Task: estimate the HSE06 hybrid DFT result for rhombohedral Rb₃NaPb₄O₆ (R3, #146).
Answer: calculated min. direct gap 2.54 eV

Q: What does r2SCAN meta-GGA give for monoclinic PbBeSiO₄ (Cm, #8)?
A: The calculated min. direct gap is 4.77 eV.

Task: estimate the r2SCAN meta-GGA result for orthorhombic Ag₃PSe₄ (Pmn2₁, #31).
Answer: calculated min. direct gap 0.97 eV

Task: estimate the HSE06 hybrid DFT result for monoclinic TeSe₂ (C2, #5).
Answer: calculated min. direct gap 0.80 eV

Q: What does HSE06 hybrid DFT give for monoclinic NaBeF₃ (Cc, #9)?
A: The calculated min. direct gap is 8.94 eV.

Q: What does r²SCAN+rVV10 give for monoclinic Rb₂MgGeS₄ (C2, #5)?
A: The calculated min. direct gap is 3.25 eV.

Q: What does HSE06 hybrid DFT give for orthorhombic Hg₂AlPSe₂ (Imm2, #44)?
A: The calculated min. direct gap is 1.06 eV and the crystal density is 6.61 g/cm^3.

Q: What does HSE06 hybrid DFT give for CsLaZnTe3 (Cmcm)?
A: The calculated min. direct gap is 2.29 eV.
In experiments on CsLaZnTe3 (Cmcm), the band gap is 2.12 eV (orthorhombic, approximate).

Q: What does HSE06 hybrid DFT give for B2S3 (P1)?
A: The calculated min. direct gap is 3.35 eV.

Q: What does HSE06 hybrid DFT give for Ag2ScInS4 (R-3m)?
A: The calculated min. direct gap is 1.65 eV.

Task: estimate the HSE06 hybrid DFT result for ZrTiCl4 (P-6m2).
Answer: calculated min. direct gap 1.11 eV

Task: estimate the HSE06 hybrid DFT result for orthorhombic KLuInF₇ (Amm2, #38).
Answer: calculated min. direct gap 7.13 eV